TASK gives an O-vacancy defect with NH added, near the a-SiO2/a-InGaZnO4 heterointerface (a-InGaZnO4 side of interface 1, d = 2.2 Å) (remark: one site in one model; a metastable level in HSE06; the glass itself may hold the carrier; the passivant doesn't stay bonded at the defect; the defect moves or rebonds away from this site; includes a wider rearrangement of the stack; an unsure charge correction; the same calculation in HSE06 missed its lab check) a transition level above valence band of amorphous InGaZnO4 (+5/+4) of 0.72 eV and a transition level above valence band of amorphous InGaZnO4 (+4/+3) of 1.57 eV. r2SCAN gives C_O defect near the interface between amorphous Al2O3 and the amorphous InGaZnO4 beneath it (a-InGaZnO4 side of interface 2, d = 0.1 Å) (remark: one site in one model; one charge is only metastable; the same calculation in HSE06 missed its lab check) a transition level above valence band of amorphous InGaZnO4 (0/-1) of 2.69 eV.